First-principles data

[r2SCAN meta-GGA] InGaZnO4 (amorphous, low density, 5.24 g/cm³), O atom (bonded to 2 Ga and 1 Zn; 3.04 Å from the defect) at an O vacancy holding one H (charge -1; as H on metal; the missing O was bonded to 1 In, 1 Ga and 1 Zn; nearest metals Zn at 1.5 Å, Ga at 1.9 Å, In at 2.2 Å, Zn at 2.7 Å and In at 3.1 Å) (remark: such values missed their lab check; a learned potential made the glass; metals trap two of the electrons, and in HSE06 such forms are almost never as stable as charge +1): C_Q(¹⁷O) = 5.17 MHz, EFG asymmetry parameter η = 0.50